Simulation summary

At the r²SCAN+rVV10 level, the ordered PbSnS1.5Te0.5(100) surface (space group P-1) (20.7 Å thick film) (remark: doubtful: the cells may differ in a second way, such as a distortion that only some of them made, so their differences needn't come from the stated change) shows a valence band maximum below the vacuum level of 4.56 eV.
At the DFT-PBEsol level, the C3 Mg2(100) surface (space group Pnnm) (15.8 Å thick film) shows a valence band maximum below the vacuum level of 4.87 eV.
At the HSE06+D3 level, a two-dimensional crystal of Br6 Mg2 Ni1 (space group C2/m) (1-layer) shows a valence band maximum below the vacuum level of 7.78 eV.
According to hybrid DFT (HSE06), the Ag1 Cs1 Se3 U1(110) surface (space group Cmcm) (4.0 Å thick film) has a valence band maximum below the vacuum level of 5.10 eV.
At the TASK level, a two-dimensional crystal of Cl2 Se2 Zr1 (space group C2/m) (1-layer) shows a valence band maximum below the vacuum level of 6.18 eV.
At the AM05 level, the chalcopyrite ZnSnN2(110) surface (5.0 Å thick film) shows a valence band maximum below the vacuum level of 5.12 eV.
According to DFT (r2SCAN), the ordered In0.8Ga0.2P0.2Sb0.8(010) surface (space group Cm) (4.5 Å thick film) has a valence band maximum below the vacuum level of 5.11 eV.
According to DFT (r2SCAN), the Au1 Co1 K2 O4(010) surface (space group Amm2) (8.8 Å thick film) has a valence band maximum below the vacuum level of 3.24 eV.
At the HISS level, the (110) surface of MgHgTe2 (space group I-42d) (6.8 Å film) shows a valence band maximum below the vacuum level of 6.02 eV.
At the DFT (r2SCAN) level, the F6 Li1 Pd1 Rb1(11-20) surface (space group P312) (5.2 Å thick film) shows a valence band maximum below the vacuum level of 8.15 eV.
According to TASK, the ordered In0.6Ga0.4P0.2Sb0.8(100) surface (space group Imm2) (8.8 Å thick film) has a valence band maximum below the vacuum level of 4.67 eV.
At the HSE12s level, the (100) surface of BaZrN2 (space group P4/nmm) (4.1 Å film) shows a valence band maximum below the vacuum level of 3.15 eV.
According to rev-vdW-DF2, a two-dimensional crystal of ordered In0.5Ga0.5S0.5Se0.5 (space group Cm) (2 ML) (remark: doubtful) has a valence band maximum below the vacuum level of 5.64 eV.
At the DFT (r2SCAN) level, the monoclinic HfO2(110) surface (3.6 Å thick film) shows a valence band maximum below the vacuum level of 6.80 eV.
According to hybrid DFT (HSE06), the (100) surface of Rb2HgGeSe4 (space group I-4) (15.5 Å film) has a valence band maximum below the vacuum level of 5.78 eV.
At the DFT-PBEsol level, the ordered In0.2Ga0.8P0.2As0.8(010) surface (space group Imm2) (8.1 Å thick film) shows a valence band maximum below the vacuum level of 4.92 eV.
At the DFT-PBEsol level, the Hf1 O5 Y2(001) surface (space group Cmcm) (5.4 Å thick film) shows a valence band maximum below the vacuum level of 4.05 eV.
At the HISS level, the orthorhombic LaYO3(001) surface (space group Pnma) (8.8 Å thick film) shows a valence band maximum below the vacuum level of 6.57 eV.
At the TASK level, the Al1 Nb1 O4(010) surface (space group P21212) (7.4 Å thick film) shows a valence band maximum below the vacuum level of 6.56 eV.
At the r²SCAN+D3(BJ) level, a sheet of InGeTe (space group R-3m) (1 layer) shows a valence band maximum below the vacuum level of 5.32 eV.
At the vdW-DF3-opt1 level, a two-dimensional crystal of Hf1 Se2 shows a valence band maximum below the vacuum level of 5.79 eV.
At the hybrid DFT (HSE06) level, the Mo2 O6 V1(001) surface (space group P42/mnm) (4.2 Å thick film) shows a valence band maximum below the vacuum level of 5.90 eV.
According to hybrid DFT (HSE06), the Ga1 O4 V1(110) surface (space group Cmcm) (9.2 Å thick film) has a valence band maximum below the vacuum level of 5.03 eV.
At the DFT (r2SCAN) level, a two-dimensional crystal of S4 Sn1 Zr1 shows a valence band maximum below the vacuum level of 6.94 eV.